Simulation summary

Task: estimate the r2SCAN meta-GGA result for an O atom (bonded to 2 In and 1 Zn; 3.14 Å from the defect) at an O vacancy (charge 0; the missing O was bonded to 2 Ga and 1 Zn; nearest metals Ga at 1.4 Å, Ga at 1.5 Å, Zn at 2.1 Å, Ga at 2.8 Å and Ga at 3.7 Å) in amorphous In-Ga-Zn oxide (In:Ga:Zn = 2:1:1) (remark: such values missed their lab check; a learned potential made the glass).
Answer: quadrupole coupling C_Q of ¹⁷O 4.58 MHz and field-gradient asymmetry η 0.69

Task: estimate the r2SCAN + Landauer transport result for the Σ67 (337)[1-10] symmetric tilt grain boundary in fluorite CoSi2 (remark: this method missed its lab check on pure metals' clean boundaries; a lower structure may exist; may depend on the cell's size; the boundary changed form in its last relaxation).
Answer: specific resistance 1.46 fΩ m², mean electron reflection probability 54.1 % and Landauer conductance per area 0.3707 ×10¹⁵ S/m²